DFT results

With DFT (PBEsol), we obtain for Sc6ZrNb [Pmm2] a V/N of 22.2 Å^3/atom.